* MoF5* + H* → MoF4* + HF* on the Si-terminated (10-11) surface of hexagonal MoSi2: optB88-vdW//rev-vdW-DF2 (remark: this method puts whole depositions too far uphill; the surface itself rearranges) surface reaction energy ΔE, each adsorbate in its own cell 0.93 eV
* dimerized Si0.5Ge0.5(100)-(2×1) with all dimer atoms singly capped by hydrogen, etch step (*Ge)SiH3 → *GeH + SiH2(g) (SiH2 leaving; once the site has reacted with 2 H2), Si–H = 1.48/1.48/1.49 Å and Si–Ge = 2.39 Å at the reacting Si before scission of its 1.48 and 2.39 Å bonds, 1.22 nm² supercell: r2SCAN+rVV10 (remark: this method missed its lab check on desorption; may include the relief of strain in an etched pit; one random arrangement of the alloy) ΔE_rxn (to separated products) 2.97 eV
* surface reaction CH2NH_ads → CH2N_ads + H_ads on RhAl(110), Al/Rh termination: RPBE//rev-vdW-DF2 (remark: not checked against measurements) surface reaction energy ΔE, each adsorbate in its own cell -0.28 eV
* dimerized Si(100)-(2×1) surface saturated with one H atom per dimer atom, reaction Si-H* + RuCp2 → Si-Ru(C5H5)* + CpH (RuCp2 = bis(cyclopentadienyl)ruthenium), simulation cell cross-section 1.18 nm²: HSE06-D3(BJ)//r2SCAN+rVV10 with a ωB97M-V cluster correction (remark: not checked against measurements) adsorbed-product state energy with respect to the isolated reactants 1.20 eV, reaction energy between isolated reactants and isolated products 1.97 eV, reaction energy for desorption of the gaseous product 0.77 eV